1. dissociation of adsorbed O2 into 2 adsorbed O atoms on Ru(0001) at an EtCp coverage of 1.9 nm⁻², slab cell with a surface area of 1.59 nm²: optB88-vdW//rev-vdW-DF2 (remark: not checked against measurements; an adsorbed state may be short-lived) energy of reaction with all species adsorbed separately -3.39 eV